Simulation summary

Formula & Case & Functional & ²⁷Al quadrupolar coupling constant [MHz] & Voronoi spin population of the atom [electrons] \\
\hline
corundum (Al$_2$O$_3$) & Cu interstitial defect ($\mathrm{Cu_{i}}$), charge +3, spin 1, about S6 symmetry, nucleus: Al with 6 O at 1.80 to 1.98 Å, 2.28 Å from the atom with the most spin, mean of 2 alike & PBEsol on HSE06 geometries & -0.98 & -0.004 \\
2H-AlN & vacant N site ($\mathrm{Va_{N}}$), charge -2, spin 1/2, about Cs symmetry, nucleus: Al with 3 N at 2.02 to 2.04 Å, with the most spin & DD-PBE0 on HSE06 geometries & 2.68 & 0.222 \\